Simulation summary

When the N(O)-N(O) associate in rock-salt magnesium oxide (charge state +2, spin S = 1, roughly D2h local symmetry) is calculated with DD-PBE0 on HSE06 geometries, the total spin population on the Mg atoms is 0.18 electrons, the total spin population on the N atoms is 1.71 electrons and the total spin population on the O atoms is 0.11 electrons.